DFT results

We ran rev-vdW-DF2 on N2H4* + F* → NH2NH* + HF* over Ru(0001) at an F precoverage of 11.8 per nm² (1.02 nm² cell) (remark: this method missed its lab check on clean surfaces' barriers; it binds differently on the clean surface) and found that its transition-state energy relative to that on the clean surface, both referenced to the gas phase is 0.23 eV. We ran optB88-vdW//rev-vdW-DF2 on (CH3)2NNH2(ads) → CH3N(CH2)NH2(ads) + H(ads) on Mo(110) at a F precoverage of 10.7 nm⁻² (1.12 nm² cell) (remark: the same calculation in rev-vdW-DF2 missed its lab check on clean surfaces' barriers; the layer has a lower arrangement that the search missed; the barrier may be too high, as the path starts above the reactants' lowest state; the layer rearranges into a higher form than its reference, and a lower one may exist) and found that its transition-state energy relative to that on the clean surface, both referenced to the gas phase is -0.01 eV. We ran rev-vdW-DF2 on H2* → 2 H* on Si-terminated WSi2(112) (tetragonal phase) at 8.0 Cl nm⁻² precoverage (1.24 nm² cell) (remark: this method missed its lab check on clean surfaces' barriers; the layer has a lower arrangement that the search missed; the surface itself rearranges; may include a further rebuilding of the surface; the saddle is mainly another motion than the bond's breaking; it binds differently on the clean surface) and found that its transition-state energy relative to that on the clean surface, both referenced to the gas phase is 0.02 eV. When NH3* → NH2* + H* on Cp-precovered Ir(111) (1.2 Cp/nm²) (1.61 nm² cell) is calculated with r²SCAN+rVV10//rev-vdW-DF2 (remark: the same calculation in rev-vdW-DF2 missed its lab check on clean surfaces' barriers; the clean surface's cell may differ in width), the transition-state energy relative to that on the clean surface, both referenced to the gas phase is 0.20 eV. We ran rev-vdW-DF2 on dissociation of adsorbed MoOCl4 into MoCl4* and O* on Si-terminated MoSi2(112) (tetragonal phase) bearing 3.2 N(CH3)2 per nm² (1.24 nm² cell) (remark: this method missed its lab check on clean surfaces' barriers; only an estimate, as no saddle converged; the clean surface's value is doubtful) and found that its transition-state energy relative to that on the clean surface, both referenced to the gas phase is 0.08 eV. When the reaction (CH3)2NNH2* → N(CH3)2* + NH2* on Rh(111) precovered with 1.3 hfac per nm² (1.57 nm² cell, hfac: hexafluoroacetylacetonate) is calculated with rev-vdW-DF2 (remark: this method missed its lab check on clean surfaces' barriers; the clean surface's cell may differ in width), the transition-state energy relative to that on the clean surface, both referenced to the gas phase is -0.25 eV. When the reaction SiH3CH3* → CH3* + SiH3* on Si-terminated TaSi2(10-12) precovered with 11.8 Si per nm² (1.53 nm² cell) is calculated with RPBE//rev-vdW-DF2 (remark: the clean surface's value is doubtful), the transition-state energy relative to that on the clean surface, both referenced to the gas phase is 0.65 eV. When O elimination from adsorbed MoO2Cl to adsorbed MoOCl on Si-terminated Mo3Si(110) already carrying 8.9 O/nm² (1.35 nm² cell) is calculated with rev-vdW-DF2 (remark: this method missed its lab check on clean surfaces' barriers; the layer has a lower arrangement that the search missed; the barrier may be far too high, as the path may not begin at the reactant's lowest pose; the surface itself rearranges; the layer rearranges into a higher form than its reference, and a lower one may exist; the clean surface was searched harder than the layer), the transition-state energy relative to that on the clean surface, both referenced to the gas phase is -0.13 eV. We ran r²SCAN+rVV10//rev-vdW-DF2 on the dissociation of SiHCl3* into SiHCl2* and Cl* on the Si-terminated NbSi2(10-12) surface precovered with 13.7 Si atoms/nm² (1.53 nm² cell) (remark: the same calculation in rev-vdW-DF2 missed its lab check on clean surfaces' barriers; the layer has a lower arrangement that the search missed; the clean surface's value is doubtful; it binds differently on the clean surface) and found that its transition-state energy relative to that on the clean surface, both referenced to the gas phase is 0.72 eV.